Calculated properties

When an O vacancy in amorphous InGaZnO4 of low density (5.24 g/cm³) (32 sampled sites that can trap electrons, Fermi level at the conduction band minimum) is calculated with HISS (remark: a learned potential made the glass; not checked against measurements), the proportion of sites with equilibrium charge state +2 is 9 %.